Calculated properties

When YRh4CuGa2 in P4/mmm is calculated with GGA-PBEsol, the lowest optical phonon at the zone centre (negative if imaginary) is 96.76 cm⁻¹, the resistivity from phonons at 300 K (in the basal plane) is 13.99 μΩ cm, the resistivity from phonons at 300 K (along c) is 18.45 μΩ cm, the electron-phonon coupling constant λ is 0.163 and the electrons' mean free path at 300 K is 12.46 nm. We ran r2SCAN+SOC on Ca3YPt4Cd2 in C2 (remark: doubtful: it includes the strain energy of another functional's geometry) and found that its formation energy is -0.91 eV per atom. We ran SG4 on NiBi2 in C2/m (pressure: 1.5 GPa) and found that its density of states within about 0.2 eV of the Fermi level is 0.438 states/eV per atom. When SnSiGe2 in Pmm2 (at 3 GPa) is calculated with HSEsol, the calculated band gap is 0.26 eV. When BaTiV2O8 in P-3m1 is calculated with r2SCAN+rVV10, the formation energy is -3.00 eV per atom. When Li2In2Se3Te in C2 is calculated with DFT-LDA (remark: doubtful: it includes the strain energy of another functional's geometry), the formation energy is -0.76 eV per atom. When MnPt4 in I4/m is calculated with mBEEF, the density of states within about 0.4 eV of the Fermi level is 0.988 states/eV per atom, the spin polarisation near the Fermi level is 4.71 % and the largest spin moment on one atom is 4.153 μB. When Hf3NbCN3 in Pm-3m is calculated with r²SCAN, the density of states within about 0.2 eV of the Fermi level is 0.325 states/eV per atom. We ran PET-MAD-S 1.6 (machine-learned potential) on Cs2MgI4 in I4/mmm and found that its shear modulus (Hill average) is 7.99 GPa, its Young's modulus (Hill average) is 19.81 GPa, its elastic constant C11 is 26.42 GPa, its elastic constant C12 is 4.78 GPa, its elastic constant C13 is 6.90 GPa and its elastic constant C33 is 24.18 GPa. We ran vdW-DF-cx on Hf3ZrC2N2 in P-6m2 and found that its density of states within about 0.2 eV of the Fermi level is 0.238 states/eV per atom. We ran r²SCAN on ordered Mg0.125Zn0.875O in P3m1 ((0001) plane strained biaxially by -3%) (remark: without LO-TO splitting) and found that its highest zone-center phonon frequency is 587 cm⁻¹. We ran HSE on InTaF6 in R-3m and found that its calculated band gap is 4.82 eV. We ran GGA-PBEsol on Ca2Pd2Ag in Immm and found that its resistivity at 300 K is 7.1 μΩ cm. We ran r²SCAN on GaAl3Sb3As in Pmm2 ((100) plane strained biaxially by +0.75%) and found that its energy relative to the unstrained cell is 1.224 meV/atom and its mean in-plane stress, positive in tension is 0.938 GPa. When Ta2Nb2CN in P3m1 ((0001) plane strained biaxially by -1%) is calculated with r²SCAN, the volume is 13.6 Å³ per atom. When TiNbGe2Si2 in F222 is calculated with AM05, the volume is 14.8 Å³ per atom. When Hg2SeTe in P3m1 (+2.25% uniaxial strain along [1-100]) is calculated with rev-vdW-DF2, the volume is 33.8 Å³ per atom. When Hf4CuGeC2 in P-6m2 is calculated with r2SCAN+SOC (remark: doubtful: the average over energy may be far from the value at the Fermi level itself, and can even change the other way), the density of states within about 0.2 eV of the Fermi level is 0.426 states/eV per atom. We ran PET-OMat-S (machine-learned potential) on Mo4Pt3Ir in Cmm2 (remark: without LO-TO splitting) and found that its highest zone-center phonon frequency is 222 cm⁻¹. When Pd2Si3 in P63/mmc (keeping the Ni2Si3 lattice) is calculated with GGA-PBEsol, the calculated band gap is 0.00 eV. When HfMo2Si2C5 in P3m1 is calculated with DFT-LDA, the formation energy is 0.16 eV per atom. When TiV2MoO6 in R3 ((11-20) in-plane biaxial strain of +2.4%, no out-of-plane cell relaxation) is calculated with PET-OMat-S (machine-learned potential) (remark: without LO-TO splitting), the highest zone-center phonon frequency is 602 cm⁻¹. When TaO (tantalum(II) oxide) in R-3m (pressure: 16 GPa) is calculated with r²SCAN (remark: without LO-TO splitting), the highest zone-center phonon frequency is 426 cm⁻¹. When Mg3Sc2O6 in R3m is calculated with GGA-PBEsol, the hole mass (harmonic mean over directions) is 1.316 m_e, the shear modulus (Hill average) is 56.74 GPa, the Young's modulus (Hill average) is 149.9 GPa, the elastic constant C11 is 234.7 GPa and the elastic constant C12 is 135.6 GPa. We ran r2SCAN+D3(BJ)-ATM on MgHgCdS3 in Imm2 (remark: without LO-TO splitting) and found that its highest zone-center phonon frequency is 355 cm⁻¹. When Zr2N2O in C2/m is calculated with r²SCAN, the lowest optical phonon at the zone centre (negative if imaginary) is 121.1 cm⁻¹. When ordered Ta0.25Nb0.75As in C2 is calculated with PET-OMAD-S (machine-learned potential), the volume is 17.2 Å³ per atom. We ran HSE06+D3(BJ) on SeS2 in C2 (+0.5% uniaxial strain along [010]) and found that its calculated band gap is 2.37 eV. We ran GGA-PBEsol on SrMgGa2Al in I-4m2 and found that its lowest optical phonon at the zone centre (negative if imaginary) is 103.9 cm⁻¹, its resistivity from phonons at 300 K (in the basal plane) is 13.08 μΩ cm, its resistivity from phonons at 300 K (along c) is 26.70 μΩ cm, its electron-phonon coupling constant λ is 0.280 and its electrons' mean free path at 300 K is 13.71 nm. We ran GGA-PBEsol on RaNiBr6 in R-3m and found that its volume is 28.0 Å³ per atom. We ran PET-OMat-S (machine-learned potential) on TiPdGe in P-62m (uniaxially strained by -1% along [11-20]) (remark: without LO-TO splitting) and found that its highest zone-center phonon frequency is 249 cm⁻¹. When BaSrMgAs2 in Cmc21 is calculated with HISS+SOC, the calculated smallest direct gap is 1.936 eV.